hexagonal WOs$_{3}$Ir$_{3}$ [P6$_{3}$/m], (12$\bar{3}$0) facet by r2SCAN meta-GGA → surface energy 3.4 J/m²
rhombohedral RhTi$_{3}$Se$_{6}$ [R$\bar{3}$] by r2SCAN meta-GGA → density 5.89 g/cm³, energy above competing phases 73 meV/atom, cohesive energy 4.57 eV/atom, states at Fermi level 0.63 per eV per atom
monoclinic HfGe [P2$_{1}$/m] by r2SCAN meta-GGA → density 11.49 g/cm³, energy above competing phases 14 meV/atom, cohesive energy 5.80 eV/atom, states at Fermi level 0.25 per eV per atom
rhombohedral SrPt$_{4}$P$_{6}$ [R$\bar{3}$] by r2SCAN meta-GGA → formation energy -0.9 eV per atom
orthorhombic ordered Ba$_{0.5}$Ca$_{0.5}$ZrO$_{3}$ [Pmn2$_{1}$] by r2SCAN meta-GGA → volume 14 Å³ per atom
triclinic Bi$_{30}$MoSbSe$_{40}$S$_{8}$ [P1] by r2SCAN+rVV10 → density 6.95 g/cm³, energy above competing phases 106 meV/atom, cohesive energy 3.07 eV/atom, states at Fermi level 0.03 per eV per atom
tetragonal MgBeSi$_{2}$As$_{4}$ [I$\bar{4}$] by r2SCAN meta-GGA → magnetic moment 0.0 μB per atom
orthorhombic Pr$_{2}$AlO$_{3}$N [Immm] by r2SCAN meta-GGA → formation energy -2.9 eV per atom
tetragonal Cs$_{2}$PdAuI$_{5}$ [P4/mmm] by r2SCAN meta-GGA → volume 42 Å³ per atom
monoclinic Rb$_{3}$W$_{2}$O$_{8}$ [P2/c] by r2SCAN meta-GGA (remark: the magnetic order is undecided) → magnetic moment 0.1 μB per atom
Rb2HfTe3 [P21/c] by r2SCAN+rVV10 → density 5.34 g/cm³, energy above competing phases -24 meV/atom, cohesive energy 3.82 eV/atom
rhombohedral Al$_{3}$VO$_{6}$ [R$\bar{3}$], (101) facet by r2SCAN+U → surface energy 1.7 J/m²
FeGaO3 [R-3], (11-23) surface by r2SCAN meta-GGA → surface energy 1.3 J/m²
monoclinic ZrTa$_{2}$O$_{7}$ [Cm] by HSEsol → volume 14 Å³ per atom
Mg3ZnN2F2 [Imm2], (100) surface by r2SCAN+rVV10 → ionization energy 4.4 eV
monoclinic PdZr$_{2}$N$_{3}$ [P2$_{1}$/m] by r2SCAN meta-GGA → formation energy -1.3 eV per atom